Calculated properties

PET-OMat-S (machine-learned potential) gives NbW (Fd-3m) a volume of 17.1 Å³/atom.
PET-MAD-S 1.6 (machine-learned potential) gives SrBe2As2 (I4/mmm) a shear modulus (Hill average) of 36.99 GPa, a Young's modulus (Hill average) of 92.98 GPa, an elastic constant C11 of 170.5 GPa, an elastic constant C12 of 8.70 GPa, an elastic constant C13 of 22.05 GPa and an elastic constant C33 of 129.0 GPa.
DFT-r2SCAN predicts that Cr3N (P-6m2) (remark: doubtful) has a net moment of 0.06 μB/atom.
GLLB-SC gives BeZn3S2Se2 (Amm2) a mean electron mass of 0.21 m_e.
DFT-r2SCAN predicts that HfMoZrCN2 (Cmcm) (at 8 GPa) has a longest distance from N to its first shell of neighbours of 2.309 Å and a change in volume of -2.731 %.
HLE17 gives La2PdZnAs2O2 (P-4m2) ((110) plane strained biaxially by +1.6%) a density of states within about 0.2 eV of the Fermi level of 0.519 states/eV per atom.
DFT-PBEsol predicts that Na2InYI6 (R3) (using the Na2InBiI6 cell parameters) has a lowest optical phonon at the zone centre (negative if imaginary) of 29.15 cm⁻¹.
HSE06+D3(BJ) predicts that SnWMoS6 (Cm) (-1% uniaxial strain along [010]) has a theoretical smallest direct gap of 0.969 eV.
DFT-PBEsol gives ordered Ge0.25Si0.75 (Cc) (under uniaxial strain of -3% in the [100] direction) a volume of 18.3 Å³/atom.
DFT-PBEsol gives LaAgZnIn (F-43m) a bulk modulus of 72 GPa.
GFN1-xTB (tight binding) gives Ti4TaC4 (I4/m) a lowest optical phonon at the zone centre (negative if imaginary) of 127.1 cm⁻¹.
N12 predicts that CdSiP2 chalcopyrite (+1.5% strain along the [100] axis, no transverse cell relaxation) has an energy relative to the unstrained cell of 1.630 meV/atom and a uniaxial stress, positive in tension of 1.945 GPa.
DFT-PBEsol gives ordered Mg0.75Hg0.25Se0.5Te0.5 (R3m) a hole mass (harmonic mean over directions) of 0.172 m_e, a shear modulus (Hill average) of 13.49 GPa, a Young's modulus (Hill average) of 36.55 GPa, an elastic constant C11 of 64.74 GPa and an elastic constant C12 of 33.29 GPa.
PET-OMat-S (machine-learned potential) gives Ta2WTiC4 (Amm2) a bulk modulus of 272 GPa.
DFT-r2SCAN gives Fr2Ag3I2Br3 (C2/m) (remark: doubtful) a hole mass (harmonic mean over directions) of 1.836 m_e.
DFT-PBEsol predicts that AuGaTe2 (I-42d) has a bulk modulus of 55 GPa.
optB88-vdW+SOC predicts that Cu3Ni (R-3m) has a density of states within about 0.2 eV of the Fermi level of 0.494 states/eV per atom.
MACE-MPA-0 (machine-learned potential) predicts that Li2GaAlSe4 (I-42m) has an elastic constant C44 of 20.64 GPa, a Poisson's ratio (Hill average) of 0.278, a longitudinal speed of sound in a polycrystal of 4.031 km/s, a transverse speed of sound in a polycrystal of 2.236 km/s and an elastic Debye temperature of 258.3 K.
DFT-r2SCAN predicts that Ag2AuCu5 (Cmmm) has a density of states within about 0.4 eV of the Fermi level of 0.281 states/eV per atom, a highest zone-centre vibration of the computed cell of 212.1 cm⁻¹ and an energy of mixing from Au3Cu5 and Ag3Cu5 in the Cmmm structure of -0.231 meV/atom.
DFT-PBEsol predicts that K3TeO3F3 (R3) (remark: doubtful: two programs disagree under PBEsol) has a volume of 17.2 Å³/atom.
DFT-PBEsol predicts that Cs2AuI (Fm-3m) has a bulk modulus of 13 GPa.
DFT-HSE06 gives CuGa3As2Se2 (P-4m2) (remark: without LO-TO splitting) a top optical phonon of 282 cm-1.
DFT-HSE06 gives LiYS2 (I4_1/amd) ((001) plane strained biaxially by +1.6%) a theoretical smallest direct gap of 2.944 eV.
DFT-HSE06 predicts that Mg3Cu2In (P4/mmm) (-1.5% biaxial strain in the (001) plane) (remark: doubtful: this method may have relaxed the cell to another structure than the given one) has a lowest optical phonon at the zone centre (negative if imaginary) of 65.73 cm⁻¹.